We ran r2SCAN+rVV10 with dielectric-dependent hybrid r2SCAN band edges on P-4m2 Si3Ge(110) [diamond structure (100)] on I-42d ZnSiAs2(100), fit 2 (remark: not checked against measurements) and found that its valence offset (film less substrate) is 0.00 eV and its conduction offset (film less substrate) is -0.97 eV.
When Pbca PdS2(001) on F-43m GaP(100) is calculated with r2SCAN+rVV10 with HSE06 band edges, the valence offset (film less substrate) is 0.06 eV and the conduction offset (film less substrate) is -1.24 eV.